* moganite (SiO2) in C2/c, As on Si's site, site 8f at 0.17 0.25 0.15, in the growth that favours it most: r²SCAN with HSE06 band edges formation energy with Fermi level at valence band top (charge +1) -2.27 eV, formation energy with Fermi level at valence band top (charge 0) 1.96 eV, formation energy with Fermi level at valence band top (charge -1) 6.49 eV
* CaHAsO4·H2O in Pbcn, chlorine-for-oxygen substitution (Cl_O), Wyckoff position 8d at (0.11, 0.01, 0.66), chemical potential limit that minimizes the defect formation energy: r²SCAN+rVV10 with HSE06 band edges formation energy with Fermi level at valence band top (charge +1) -1.95 eV, formation energy with Fermi level at valence band top (charge 0) 2.65 eV, formation energy with Fermi level at valence band top (charge -1) 5.82 eV
* B2AsP in P-4m2, phosphorus antisite on the arsenic site (P_As), growth conditions giving the lowest defect formation energy: r²SCAN with HSE06 band edges formation energy with Fermi level at valence band top (charge 0) -0.08 eV
* K2GeAs2 in Ibam, aluminum-for-germanium substitution (Al_Ge), growth conditions giving the lowest defect formation energy: r²SCAN+rVV10 with HSE06 band edges (remark: further charges may be stable) formation energy with Fermi level at valence band top (charge +1) 1.02 eV, formation energy with Fermi level at valence band top (charge -1) 0.94 eV